DFT results

rhombohedral Ti2BiLiO6 in R3, -2% biaxial strain in the (0001) plane; r2SCAN; average volume per atom 11.1 Å³ per atom